Calculated properties

DFT-LDA predicts that Ga2TeSe in C2/m (remark: doubtful: it includes the strain energy of another functional's geometry) has an E_form of -0.41 eV atom⁻¹. SCAN predicts that cubic perovskite BaNbO3 has an electronic DOS in a window of about ±0.4 eV centered on the Fermi energy of 0.258 states/eV per atom. HSE06 hybrid DFT predicts that ZrMnCu4 in F-43m (remark: doubtful: it includes the strain energy of another functional's geometry) has an E_form of -0.07 eV atom⁻¹. HSE06 hybrid DFT gives TaMoSi2C4 in P3m1 an electronic DOS in a window of about ±0.2 eV centered on the Fermi energy of 0.303 states/eV per atom. r2SCAN+rVV10 predicts that an ultrathin sheet of FeCoPI in Pmm2 (3 layers thick) has a cleavage energy of 0.63 J/m^2. MS-PBEl predicts that the (11-20) surface of KIrS2 in P-3m1 (3.7 Å film) has a calculated band gap of 0.44 eV. HSEsol predicts that Fe3Pd13 in Amm2 has an electronic DOS in a window of about ±0.4 eV centered on the Fermi energy of 0.427 states/eV per atom, a near-EF spin polarization of -50.83 % and a maximum site-projected spin moment of 3.818 μB. HSE06 hybrid DFT predicts that the (010) surface of Sc2Te3 (scandium(III) telluride) in P21/m (4.1-Å-thick slab) has an electron affinity of 4.02 eV.